First-principles data

With r²SCAN on HSE06 geometries, we obtain for the In–S complex (In_{Ga}–S_{O}) in β-gallium(III) oxide (C2/m, no. 12) (charge +1, spin 1/2, on the O site with 3 Ga at a mean 1.91 Å and the Ga site with 6 O at a mean 2.00 Å, about C1 symmetry, nucleus: O with 3 Ga at 1.88 to 2.06 Å and 1 In at 2.18 Å, 3.05 Å from the atom with the most spin) (remark: this charge is never the stable one; in a test radical the isotropic part was over 25% off the all-electron value) a ¹⁷O Fermi contact term of -11.7 MHz and a ¹⁷O anisotropic hfi parameter (A∥ − a)/2 of -4.83 MHz.

With r²SCAN on HSE06 geometries, we obtain for the B–Na complex (B_{Si}–Na_{i}) in quartz (silicon dioxide) (P3221, no. 154) (charge +1, spin 1/2, about C1 symmetry, nucleus: O with 2 Si at 1.60 to 1.62 Å, 2.5 Å from the atom with the most spin) (remark: not fully relaxed; in a test radical the isotropic part was over 25% off the all-electron value) a ¹⁷O Fermi contact term of -20.9 MHz and a ¹⁷O anisotropic hfi parameter (A∥ − a)/2 of -14.8 MHz.